crystal & space group & method & K0 [GPa] \\
\hline
Y2Cr4Al3C3 & C2/m & r²SCAN & 127 \\